First-principles data

DD-PBE0 on HSE06 geometries run on Si (silicon), Sn_Si-In_Si pair, charge 0, spin 1/2, about C3v symmetry, nucleus: Si with 4 Si at 2.35 to 2.36 Å, 3.76 Å from the atom with the most spin, mean of 3 alike (remark: the isotropic part lacks core polarization) finished: isotropic ²⁹Si hyperfine coupling a = -9.06 MHz, axial ²⁹Si hyperfine coupling b (A∥ = a + 2b) = -4.12 MHz